Calculated properties

amorphous Si₃N₄ with 4.3×10¹⁴ cm⁻² NH₂ and 4.3×10¹⁴ cm⁻² NH, reaction N-H* + Mo(NMe2)4 → N-Mo(NMe2)3* + HNMe2 (Mo(NMe2)4 = tetrakis(dimethylamido)molybdenum) at a full inhibitor layer of acetic acid (bound by AcOH + NH2* → C2H3O2* + NH3; 4.3 per nm²), less one molecule per cell,, 1.16 nm² cell, gas at 10 Pa
functional: transition-state theory on HSE06-D3(BJ)//r²SCAN+rVV10
remark: not checked against measurements; its edge-sharing tetrahedra may be unusually reactive; its electronic state is in doubt; one patch of a glass that a learned potential made; the slab has a lower form; with estimated vibrations
log10 of the site-normalised net rate (s⁻¹) at 150 °C, parallel reactions not considered: -18.5
log10 of the site-normalised net rate (s⁻¹) at 250 °C, parallel reactions not considered: -15.9
log10 of the site-normalised net rate (s⁻¹) at 350 °C, parallel reactions not considered: -14.1

a-SiO₂ (4.1 OH/nm²), reaction [C11H19O2]* + Ru(EtCp)2 → EtCp* + [C11H19O2]Ru(EtCp) (Ru(EtCp)2 = bis(ethylcyclopentadienyl)ruthenium) at a full inhibitor layer of 2,2,6,6-tetramethyl-3,5-heptanedione (enol) (bound by Hthd + OH* → C11H19O2* + H2O; 1.4 per nm²), 1.45 nm² cell, gas at 10 Pa
functional: transition-state theory on r²SCAN+rVV10
remark: not checked against measurements; a structure isn't fully relaxed; from a constrained structure, not a true saddle; one patch of a glass that a learned potential made; the final products' energy is unknown; the reference layer relaxed to a lower form; the slab has a lower form; with estimated vibrations
log10 of the site-normalised net rate (s⁻¹) at 150 °C, parallel reactions not considered: -92.6
log10 of the site-normalised net rate (s⁻¹) at 250 °C, parallel reactions not considered: -75.5
log10 of the site-normalised net rate (s⁻¹) at 350 °C, parallel reactions not considered: -63.9

a-Al₂O₃ (7.2 OH/nm²), reaction C3H9OSi* + H2 → C3H10OSi + H* at a full inhibitor layer of hexamethyldisilazane (bound by SiMe3(NHSiMe3) + H* → SiC3H9* + SiC3H11N; 2.7 per nm²), 1.11 nm² cell, gas at 10 Pa
functional: transition-state theory on HSE06-D3(BJ)//r²SCAN+rVV10
remark: r2SCAN+rVV10 missed its lab check on layers' densities and losses; one patch of a glass that a learned potential made; the slab has a lower form
log10 of the site-normalised net rate (s⁻¹) at 150 °C, parallel reactions not considered: -19.1
log10 of the site-normalised net rate (s⁻¹) at 250 °C, parallel reactions not considered: -14.0
log10 of the site-normalised net rate (s⁻¹) at 350 °C, parallel reactions not considered: -10.7
log10 of the site-normalised net rate (s⁻¹) at 450 °C, parallel reactions not considered: -8.7

clean TiN (100) facet, reaction Mo(MeCp)(CO)2(NO) → O* + C8H7MoNO2* (Mo(MeCp)(CO)2(NO) = dicarbonyl(methylcyclopentadienyl)(nitrosyl)molybdenum) at a full inhibitor layer of acetic acid (bound by AcOH → C2H3O2* + ½ H2; 5.6 per nm²), 1.78 nm² cell, gas at 10 Pa
functional: transition-state theory on r²SCAN+rVV10
remark: not checked against measurements; from a constrained structure, not a true saddle; the final products' energy is unknown; the top may be a constrained point on the way into the layer; with estimated vibrations
log10 of the site-normalised net rate (s⁻¹) at 150 °C, parallel reactions not considered: -40.2
log10 of the site-normalised net rate (s⁻¹) at 250 °C, parallel reactions not considered: -33.2
log10 of the site-normalised net rate (s⁻¹) at 350 °C, parallel reactions not considered: -28.4

Cu(111) (clean surface), reaction [C2H5O]* + HfCp(NMe2)3 → NMe2* + [C2H5O]Hf(C5H5)(NMe2)2 (HfCp(NMe2)3 = (cyclopentadienyl)tris(dimethylamido)hafnium) at a full inhibitor layer of ethanol (bound by EtOH → C2H5O* + ½ H2; 4.7 per nm²), 1.48 nm² cell, gas at 10 Pa
functional: transition-state theory on optB88-vdW//r²SCAN+rVV10
remark: not checked against measurements; an unconfirmed saddle; the separated products may be too high; with estimated vibrations
log10 of the site-normalised net rate (s⁻¹) at 150 °C, parallel reactions not considered: -6.0
log10 of the site-normalised net rate (s⁻¹) at 250 °C, parallel reactions not considered: -5.4
log10 of the site-normalised net rate (s⁻¹) at 350 °C, parallel reactions not considered: -4.9

Ru(0001) (clean surface), reaction Hf(NEtMe)4 → C12H31HfN4* + H* (by C-H scission; Hf(NEtMe)4 = tetrakis(ethylmethylamido)hafnium) at a full inhibitor layer of acetic acid (bound by AcOH → C2H3O2* + ½ H2; 7.6 per nm²), less one molecule per cell,, 1.57 nm² cell, gas at 10 Pa
functional: transition-state theory on rev-vdW-DF2//r²SCAN+rVV10
remark: not checked against measurements; assumes that the H is carried off; with estimated vibrations
log10 of the site-normalised net rate (s⁻¹) at 150 °C, parallel reactions not considered: -13.5
log10 of the site-normalised net rate (s⁻¹) at 250 °C, parallel reactions not considered: -12.3
log10 of the site-normalised net rate (s⁻¹) at 350 °C, parallel reactions not considered: -11.4

W native oxide, modeled as a-WO₃ with 4.1 OH/nm², reaction MoCp2H2 → MoH(C5H5)2* + H* (MoCp2H2 = bis(cyclopentadienyl)dihydridomolybdenum), 1.46 nm² cell, gas at 10 Pa
functional: transition-state theory on rev-vdW-DF2//r²SCAN+rVV10
remark: this method missed its lab check on sticking probabilities; a higher saddle may lie on the way; an unconfirmed saddle; one patch of a glass that a learned potential made; the product can fall back, so it assumes a further step that takes 1 s; with estimated vibrations
log10 of the site-normalised net rate (s⁻¹) at 150 °C, parallel reactions not considered: -9.2
log10 of the site-normalised net rate (s⁻¹) at 250 °C, parallel reactions not considered: -10.1
log10 of the site-normalised net rate (s⁻¹) at 350 °C, parallel reactions not considered: -10.8
log10 of the site-normalised net rate (s⁻¹) at 450 °C, parallel reactions not considered: -11.3

a-HfO₂ (6.7 OH/nm²), reaction [C4H4N]* + Hf(NMe2)4 → NMe2* + [C4H4N]Hf(NMe2)3 (Hf(NMe2)4 = tetrakis(dimethylamido)hafnium) at a full inhibitor layer of pyrrole (bound by pyrrole + OH* → C4H4N* + H2O; 3.3 per nm²), less one molecule per cell,, 1.19 nm² cell, gas at 10 Pa
functional: transition-state theory on rev-vdW-DF2//r²SCAN+rVV10
remark: not checked against measurements; from a constrained structure, not a true saddle; one patch of a glass that a learned potential made; the products lie above the transition state; with estimated vibrations
log10 of the site-normalised net rate (s⁻¹) at 150 °C, parallel reactions not considered: -6.9
log10 of the site-normalised net rate (s⁻¹) at 250 °C, parallel reactions not considered: -7.1
log10 of the site-normalised net rate (s⁻¹) at 350 °C, parallel reactions not considered: -7.2